Cu (Fm-3m), randomly placed Nb atoms on Cu sites, 12.0 per 100 lattice sites by GGA-PBEsol -> typical Nb–Nb nearest-neighbor distance 2.66 Å, typical nearest-neighbor distance from Nb to Cu 2.59 Å, typical Cu–Cu nearest-neighbor distance 2.48 Å